| compound | symmetry | theory | remark | result |
|---|---|---|---|---|
| RbKSe5 | Cm, no. 8 | r2SCAN | - | electron effective mass 0.57 electron masses |
| Li4OBr2 | I4/mmm | r2SCAN | - | calculated band gap 5.39 eV |
| La2AlPb | Amm2, no. 38 | r2SCAN | - | density 6.686 g/cm³; mean distance to the nearest neighbour 3.117 Å; lattice constant a 4.419 Å; lattice constant b 4.808 Å; lattice constant c 11.97 Å; mean distance from the Pb site to its 2 nearest neighbours 2.889 Å |
| CsNO2 | C2 | r2SCAN | without LO-TO splitting | highest zone-center phonon 1352 cm⁻¹ |